Computed values

r2SCAN+rVV10 run on hydroxylated (-111) surface of monoclinic HfO2 with 2.3 terminal and 2.3 bridging OH groups per nm², N atom (in C7H11HfN; bonded to 2 C and Hf, and to Hf of the surface) of the adsorbed product of the step O-H* + O-Hf(C5H5)(NMe2)2* → (O)2Hf(C5H5)(NMe2)* + HNMe2 (earlier: HfCp(NMe2)3 binds at O-H and loses NMe2 as HNMe2), areal coverage of 0.76 per square nanometer (remark: the product may have lower forms) finished: N–C bond length = 1.47 Å, N–Hf bond length = 2.27 Å, N–Hf(surf) bond length = 2.33 Å, vertical offset Δz from the highest non-H atom of the pre-adsorption surface = 0.7 Å
r2SCAN+rVV10 run on alpha-cristobalite SiO2 (101) surface, single silanol coverage 4.9 /nm², reaction O-SiHCl2* + H2O + H2O → O-SiHCl(OH)* + HCl + H2O (co-reactant's ligand exchange; following O-H* + SiHCl3 → O-SiHCl2* + HCl; the grafted Si is bonded to one O of the surface), A = 1.63 nm² per surface cell finished: TS distance between the H and O atoms that become bonded = 1.47 Å, TS distance between the H and Cl atoms that become bonded = 1.93 Å, TS distance between the Si and O atoms that become bonded = 1.73 Å, R(O-H) in the transition-state geometry, shorter of the two bonds broken = 1.01 Å, R(O-H) in the transition-state geometry, longer of the two bonds broken = 1.05 Å, R(Si-Cl) in the transition-state geometry, bond broken = 2.69 Å